Calculated properties

DFT-r2SCAN run on ordered ZnTe0.5S0.5 (I-42d, tetragonal), (001) facet finished: surface energy per unit area = 0.5 J m-2
r²SCAN+rVV10 run on O8 Sr1 Te3 (P4_2/m, tetragonal), (120) facet (remark: may be polar) finished: surface energy per unit area = 1.0 J m-2